First-principles data

| formula | space group | system | functional | remark | result |
|---|---|---|---|---|---|
| Rh3Mg2Ge2(10-11) | No. 166 | 7.2-Å-thick slab | WC | doubtful | density of states within about 0.2 eV of the Fermi level 0.612 states/eV per atom |
| NiCo | No. 187 | - | PBEsol | - | volume 10 Å³ per atom |
| CoHfSi(001) | No. 62 | 3.5-Å-thick slab | PBEsol | - | theoretical band gap 0.0 eV |
| Sn2Cu5Sc | No. 123 | Nb on the Sc site, 1 out of 4 | PBEsol | - | substitution energy 1.3 eV |